DFT results

[r2SCAN] Hf2VN3 in Immm, #71: volume = 11.0 Å³/atom